{"compound": "Pt4AgZn5", "space_group": "P4/mmm", "system": "(110) surface, 8.0 Å thick film", "method": "r2SCAN", "surface energy [J m⁻²]": 1.63}